crystal & case & theory & remark & ¹⁷O NMR quadrupolar coupling parameter C_Q [MHz] \\
\hline
low-density a-InGaZnO$_{4}$ (ρ = 4.75 g/cm³) & O atom (bonded to 1 In, 1 Ga and 1 Zn at 1.78 to 2.14 Å), defect-free, quenched sample 5 & LAK on r2SCAN geometries & such values missed their lab check; a learned potential made the glass; the sign means little, as η is near 1 & 3.44 \\